NO adsorbed on the Rh(111) surface precovered with 9.9 × 10^14 O atoms/cm², supercell area of 1.01 nm²
functional: RPBE//rev-vdW-DF2
remark: the same calculation in rev-vdW-DF2 missed its lab check on clean surfaces; the layer rearranges into a higher form than its reference, and a lower one may exist; the search may have missed a lower arrangement of the layer
adsorption energy (negative if bound): -0.97 eV
change in adsorption energy from the clean surface (positive if weaker): 1.03 eV

WO2Cl2 adsorbed on Si-terminated tetragonal WSi2(112) precovered with 4.8 CH3 per nm², 1.24 nm² cell
functional: optB88-vdW//rev-vdW-DF2
remark: a rough estimate, and no saddle
energy to press the molecule through the layer, relative to the gas: 0.22 eV

bare, unpassivated (101̄0) AlN, surface Al atom (bonded to H and 3 N; 0.1 Å above the adsorbate-free surface's top heavy atom) beside reacted SiH3(NMe2) (split into C2H8NSi (on Al and N) and H (on Al)), adsorbed at a surface density of 1.08 × 10¹⁴ per cm²
functional: r2SCAN+rVV10
remark: other products may be lower
bond length Al-H: 1.61 Å
shortest bond length Al-N: 1.88 Å
longest bond length Al-N: 1.97 Å

Sn-doped AlAs (F-43m, 6.8×10²⁰ cm⁻³, 3.12% of Al sites substituted), periodic dopants in charge state q = 0, undoped lattice parameters from r2SCAN, w/o SOC
functional: DFT-r2SCAN
remark: not checked against measurements
calculated band gap of the undoped host: 1.807 eV

oxidation of the Ge–H bond in the SiGe cluster model Ge(GeH₃)(SiH₃)₂–H by H₂O₂ in aqueous solution, oxidation by a one-step mechanism, 1 mol dm⁻³ etchant, 3 explicit water molecules added
functional: B3LYP-D4/C-PCM
remark: this method missed its lab check; B3LYP-D4 and ωB97M-V disagree, so the saddle may be misplaced; ωB97M-V's barriers for Ge and SiGe are far above those from measured etch rates
Gibbs energy rise at 25 °C (between the two points that set ωB97M-V's barrier): 115.2 kJ/mol

As substituting for Si at the coincidence interface of B20 CoSi(001) with two sheets of graphene, solute on the most compressed Si site, 0.77 nm² per solute atom, 4:15 surface-cell match, 15° rotation, graphene strain 0.8% and -3%
functional: r2SCAN+rVV10
remark: not checked against measurements; an idealized interface, with no sites tried inside the graphene; r2SCAN probably overstates its magnetism; may not be fully relaxed; the host has moments that may be an artifact; the interface was relaxed in a higher electronic state
segregation energy from a substitutional site in bulk CoSi (negative if bound): -0.06 eV

interstitial F at the coincidence interface of B20 CoSi(001) with Ru(0001), one solute atom per 0.96 nm², matched at 5:15 surface cells, rotated by 11.6°, Ru strained by 2.5% and -1.4%
functional: RPBE
remark: not checked against measurements; an idealized interface, with no sites tried inside the Ru; the interface was relaxed in a higher electronic state
segregation energy from an interstitial site in bulk CoSi (negative if bound) (most stable site): -2.52 eV

non-crystalline In–Ga–Zn oxide with [In]:[Ga]:[Zn] = 3:1:1, O atom (bonded to 4 In; 3.18 Å from the defect) at an O vacancy with one H 2.8 Å away (charge -1; as H on metal; the missing O was bonded to 3 In; the metals nearest to the vacant site are In at 1.6 Å, In at 1.8 Å, In at 2.3 Å, In at 3.2 Å and Ga at 3.6 Å)
functional: DFT-r2SCAN
remark: such values missed their lab check; a learned potential made the glass; it may ionize in a larger cell; metals trap two of the electrons, and in HSE06 such forms are almost never as stable as charge +1
quadrupole coupling C_Q of ¹⁷O: 1.68 MHz
field-gradient asymmetry η: 0.24

regular Si-Si bond with added OH near the interface of nitrided SiO2 on Si(001), d_int = 1.2 Å (in Si, from interface #1)
functional: DFT-HSE06
remark: one site in one model; a lower structure may be missing; not checked against measurements
binding energy (positive if bound) relative to a free OH radical (Fermi level at the VBM of Si): 3.86 eV
binding energy (positive if bound) relative to a free OH radical (Fermi level at mid-gap of Si): 3.30 eV
binding energy (positive if bound) relative to a free OH radical (Fermi level at the CBM of Si): 2.77 eV

SiCl4 adsorbed on Si-terminated PtSi(011) (axes b < a < c) precovered with 5.1 Cl per nm², 1.58 nm² cell
functional: optB88-vdW//rev-vdW-DF2
remark: the same calculation in rev-vdW-DF2 missed its lab check on clean surfaces
adsorption energy (negative if bound): -0.38 eV
change in adsorption energy from the clean surface (positive if weaker): 0.13 eV

reaction Mo((CH3)3CN)2* → Mo(CH3C(CH2)(CH3)N)((CH3)3CN)* + H* on Mo/Si-terminated tetragonal MoSi2(110)
functional: rev-vdW-DF2
remark: this method missed its lab check
activation barrier from the adsorbed reactant: 1.52 eV

bixbyite In2O3 (space group Ia-3), N on O's site next to W on In's site, charge +2, C1 symmetry, local vibrational mode: the 2nd highest of 6, mostly of atoms other than the defect's N
functional: PBEsol at r2SCAN's lattice
remark: its lab check passed, but had no case like this
harmonic wavenumber: 675 cm-1

tetragonal zirconium trialuminide (space group I4/mmm), D0₂₃ type, tensile loading in the [110] direction under uniaxial stress
functional: DFT-r2SCAN
Young's modulus (at small strain): 247 GPa

interstitial H in amorphous In-Si-Zn oxide (In:Si:Zn = 3:1:2), mean over 6 sites with 2 In + 1 Zn around the hydroxyl's O, Fermi level at the conduction band minimum, against ½H2
functional: DFT-HSE06
remark: a learned potential made the glass; not checked against measurements
formation energy (charge +1): -0.72 eV

otherwise clean AlSb(110), reaction H2(g) + CH3* → H* + CH4(g) (exchange with a surface group; the molecule's H atom bonds to the surface group's C atom, and the rest of the molecule stays on the surface) at a surface Al atom, a neighbouring Sb bears H, 1.61 nm² cell
functional: transition-state theory on RPBE//r2SCAN+rVV10
remark: not checked against measurements
log10 of the rate of crossing the barrier in s⁻¹ (from the gas at 1 Torr, per free site, 400 °C): -7.5
log10 of the rate of crossing the barrier in s⁻¹ (from the gas at 1 Torr, per free site, 550 °C): -5.5
log10 of the rate of crossing the barrier in s⁻¹ (from the gas at 1 Torr, per free site, 700 °C): -4.2

SiF₃–OSiH₃ + H2O (aqueous Si–O cleavage assisted by H₂SO₄, SiO₂ cluster model), reactants plus 3 explicit H2O, preformed etchant complex conc. 1 M, associative mechanism
functional: PBE0-D3(BJ)/SMD//B3LYP-D4
remark: this method missed its lab check
Gibbs energy of the product complex relative to the separated reactants (25 °C): 31.7 kJ/mol

LiF surface with (100) orientation, ligand transfer F* + SiF3Cl → Cl* + SiF4, which hands Cl to a top Li atom (originally bonded to 5 F), 1.18 nm² supercell
functional: HSE06-D3(BJ)//r2SCAN+rVV10
remark: r2SCAN+rVV10 missed its lab check on barriers; a lower path may exist
activation barrier (from the adsorbed state): 0.62 eV
transition-state energy (relative to the separated reactants): 0.13 eV
reverse barrier (from the adsorbed products): 0.86 eV
overall barrier (largest rise from any state to a later one, desorption included): 0.62 eV

monoclinic indium gallium zinc oxide (space group P2/m), O vacancy, Ga and Zn ordered in rows, charge +1, spin 1/2, on the O site with 3 In and 1 Zn at a mean 2.12 Å, about Cs symmetry, nucleus: Ga with 5 O at 1.86 to 2.13 Å, 3.59 Å from the atom with the most spin, mean of 2 alike
functional: PBEsol on HSE06 geometries
remark: this charge is never the stable one
quadrupole coupling eQVzz/h of ⁶⁹Ga: 13.3 MHz
net spin on the atom (in its Voronoi cell): 0.006 electrons

Ta_2/Si(100)-p(2×2), clean, asymmetric dimers, lowest-energy geometry found, no chemical reaction with the support
functional: rev-vdW-DF2
remark: the same calculation in r2SCAN+rVV10 missed its lab check; may include a change of the surface itself; the intact adatom is only metastable; rests on an intact structure that is metastable against reacting with the surface
binding energy per atom against isolated adatoms (positive if bound): -0.20 eV
energy to detach one atom as an isolated adatom: -0.40 eV

the reaction NH3* → NH2* + H* on Ru(10-15) precovered with 2.2 tmm per nm², 1.35 nm² cell, tmm: trimethylenemethane
functional: r2SCAN+rVV10//rev-vdW-DF2
remark: the same calculation in rev-vdW-DF2 missed its lab check on clean surfaces' barriers; the layer has a lower arrangement that the search missed; counts from the reactant's rearranged layer; the top may be too high, as its layer is in a higher form than the reactant's; the search may have missed a lower arrangement of the layer
energy of the transition state less that on the clean surface, both relative to the gas: 0.41 eV

amorphous ZnSnO3, reaction Sn-O + NH3 → Sn-NH2 + H-O of one molecule with one Sn-O bond, at one 1.96 Å bond picked for a low transition state, with the attacked Sn bonded to 5 O, and the leaving O to 1 Sn and 2 Zn at angles of 110° and 112° to the bond
functional: r2SCAN on r2SCAN+rVV10 geometries
remark: the same calculation in r2SCAN+rVV10 missed its lab check on reaction energies; a learned potential made the glass; other bonds change too; the search is unsure in glasses with a metal; the attacked bond doesn't fully break; includes a lasting rearrangement of the glass
reaction energy (from the free gas and the empty glass, negative if favourable): 0.70 eV

hydroxylated α-Al₂O₃(0001) with 15.3 bridging OH per nm², reaction O-SiH2(NEt2)* + H2O → O-SiH2(OH)* + HNEt2 (co-reactant's ligand exchange; following O-H* + SiH2(NEt2)2 → O-SiH2(NEt2)* + HNEt2; the grafted Si is bonded to one O of the surface), cell area 1.37 nm²
functional: HSE06-D3(BJ)//r2SCAN+rVV10
remark: not checked against measurements
adsorption energy before reaction (negative if bound): -0.64 eV
reaction energy (from the separated reactants to the separated products): -0.26 eV
reaction energy (from the separated reactants to the separated products, at the best site found): -0.33 eV
reaction energy (from the separated reactants to the adsorbed products, before desorption): -0.90 eV
desorption energy of the gaseous product: 0.64 eV

tin-doped o-HfO₂ (Pbcn), dopant content 6.25% of cation sites, lattice-matched to the polar phase's (001) plane under 0% biaxial strain, own minimum-energy orientation, cation disorder from a single Hf₃₀Sn₂O₆₄ SQS
functional: DFT-r2SCAN
remark: not checked against measurements
calculated band gap (counting any defect levels): 4.7 eV

SiHI₂* dissociation to SiHI* + I* over Si-terminated TiSi(210) (lattice constants b < c < a)
functional: harmonic transition-state theory on optB88-vdW//rev-vdW-DF2
remark: the same calculation in rev-vdW-DF2 missed its lab check on barriers; a bond is so stretched that an adsorbate may be little more than its pieces; no saddle, as the path falls straight to the products
log10 of the forward rate constant in s⁻¹ (200 °C): 11.8

Mo substituted at the Ru position in non-crystalline Ru₅₀Ta₅₀, site-averaged
functional: DFT-r2SCAN
remark: not checked against measurements; a learned potential made the glass; only 1 site gave a value; sites were chosen for an easy hop of the host's atom
binding energy to a neighbouring Ru vacancy (positive if they attract): -0.16 eV

gallium monoarsenide, Zn-on-Ga substitution neighboring a Ga vacancy, total spin moment of 0 μB in the -2 charge state and 1 μB in the -3 charge state
functional: DFT-r2SCAN
remark: the same atoms are lower as another defect; the spin is unsure; the pair isn't bound at some charges; this method missed its lab check
transition level above valence band (-2/-3): 0.46 eV
transition level below conduction band (-2/-3): 0.50 eV

(Be, Sn)-codoped AlN in the rocksalt structure (8.33% and 8.33% of cation sites, respectively), zero pressure, one Al₄₀Be₄Sn₄N₄₈ SQS
functional: DFT-PBEsol
remark: not checked against measurements
lattice constant a: 4.094 Å

bare HfO₂(1̄11) in the monoclinic phase, reaction BCl3 → BCl2* + Cl* (dissociative adsorption), cell area 1.31 nm²
functional: rev-vdW-DF2//r2SCAN+rVV10
remark: r2SCAN+rVV10 missed its lab check on barriers
activation barrier (from the adsorbed state): 0.16 eV
transition-state energy (relative to the separated reactants): -2.47 eV
reverse barrier: 0.07 eV

cubic columbium (space group Im3̄m), [111] tensile deformation with full transverse and shear relaxation
functional: DFT-r2SCAN
remark: past the first instability in r2SCAN
lowest phonon frequency (over a small supercell's wavevectors without the translations, negative if imaginary, at 30% tensile strain): 1.19 THz
lowest phonon frequency (over a small supercell's wavevectors without the translations, negative if imaginary, at 32.5% tensile strain): -0.66 THz

Bi_2 on single-layer MoSe₂, lowest-energy geometry found, no chemical reaction with the support
functional: r2SCAN+rVV10
remark: this method missed its lab check
binding energy per atom against isolated adatoms (positive if bound): 1.01 eV
energy to detach one atom as an isolated adatom: 2.01 eV
binding energy per atom against free atoms (positive if bound): 1.34 eV

dissociation step H₂(a) → 2 H(a) over Ir(211) with a Cp ligand density of 2.2 nm⁻², supercell area of 1.82 nm²
functional: r2SCAN+rVV10//rev-vdW-DF2
remark: not checked against measurements; it may split as it lands
reaction energy (each species adsorbed separately): -1.25 eV

In-Zn-O in the amorphous phase (In:Zn at. ratio 1:2), O atom (bonded to 2 In and 2 Zn; 3.60 Å from the defect) at interstitial H (charge +1; as a hydroxyl; nearest metals Zn at 2.3 Å, Zn at 2.4 Å, In at 2.5 Å, Zn at 2.5 Å and Zn at 2.6 Å)
functional: DFT-r2SCAN
remark: such values missed their lab check; a learned potential made the glass
quadrupole coupling C_Q of ¹⁷O: 2.50 MHz
field-gradient asymmetry η: 0.85